[DD-r²SCAN] beta-N4Si3, P dopant on a Si site neighboring the N vacancy, in its lowest form at each charge (remark: the supercell may bias an open shell's anisotropy; not checked against measurements): slope of the formation energy with tensile biaxial strain in the (001) plane (charge -3, Fermi level at the valence band top) = -76 meV/%, slope of the formation energy with tensile strain under uniaxial stress along [100] (charge -3, Fermi level at the valence band top, minimum over orientations) = -38 meV/%, slope of the formation energy with tensile strain under uniaxial stress along [100] (charge -3, Fermi level at the valence band top, maximum over orientations) = 5 meV/%
[DD-r²SCAN] m-O2Zr, Os dopant on a Zr site, in its lowest form at each charge (remark: the supercell may bias an open shell's anisotropy; not checked against measurements): slope of the formation energy with tensile biaxial strain in the (001) plane (charge -1, Fermi level at the valence band top) = 22 meV/%, slope of the formation energy with tensile strain under uniaxial stress along [100] (charge -1, Fermi level at the valence band top) = -56 meV/%
[r2SCAN] low quartz (O2Si), Nb dopant on a Si site, in its lowest form at each charge (remark: the supercell may bias an open shell's anisotropy; not checked against measurements): slope of the formation energy with tensile biaxial strain in the (001) plane (charge -1, Fermi level at the valence band top) = -84 meV/%, slope of the formation energy with tensile strain under uniaxial stress along [100] (charge -1, Fermi level at the valence band top, minimum over orientations) = -51 meV/%, slope of the formation energy with tensile strain under uniaxial stress along [100] (charge -1, Fermi level at the valence band top, maximum over orientations) = -3 meV/%
[HSE06] rhombohedral AlLaO3, O vacancy, in its lowest form at each charge (remark: rough, as the host's stress is far from linear; the supercell may bias an open shell's anisotropy; not checked against measurements): slope of the formation energy with tensile biaxial strain in the (001) plane (charge +1, Fermi level at the valence band top) = 25 meV/%, slope of the formation energy with tensile strain under uniaxial stress along [100] (charge +1, Fermi level at the valence band top, minimum over orientations) = -29 meV/%, slope of the formation energy with tensile strain under uniaxial stress along [100] (charge +1, Fermi level at the valence band top, maximum over orientations) = 23 meV/%